Within DFT-PBEsol, TiSi6C7 [Imm2] (remark: doubtful) is found to have a total (electronic + ionic) dielectric constant of 13.1.
Within DFT-PBEsol, BeCd3Te2Se2 [Cmm2] (remark: doubtful) is found to have a total (electronic + ionic) dielectric constant of 11.3.
Ca3SiN3 [R-3] was studied in DFT-PBEsol (remark: doubtful), where its total (electronic + ionic) dielectric constant equals 16.3.
Within DFT (r2SCAN), Zn12Si5GeO24 [P1] is found to have a total (electronic + ionic) dielectric constant of 7.0.
PbCd2HgSe4 [I-42m] was studied in DFT-PBEsol, where its total (electronic + ionic) dielectric constant equals 13.9.
Within DFT-PBEsol, Ga3Al3Sb2PAs3 [Cm] (remark: doubtful) is found to have a total (electronic + ionic) dielectric constant of 14.2.
Within DFT-PBEsol, ordered Sc0.25Ga0.5Al0.25N [Pm] is found to have a total (electronic + ionic) dielectric constant of 11.0.
ordered ZnS0.25Te0.75 [Cm] was studied in r2SCAN+D4, where its total (electronic + ionic) dielectric constant equals 10.3.
Within DFT-PBEsol, ordered Ta0.5Nb0.5N [Imm2] (remark: doubtful) is found to have a total (electronic + ionic) dielectric constant of 25.2.
Na2SnI3Cl [Amm2] was studied in DFT-PBEsol (remark: doubtful), where its total (electronic + ionic) dielectric constant equals 16.6.
BaSrNH [Cm] was studied in DFT-PBEsol, where its total (electronic + ionic) dielectric constant equals 18.8.
Zn3AsPO8 [P1] was studied in r2SCAN+D3(BJ), where its total (electronic + ionic) dielectric constant equals 9.3.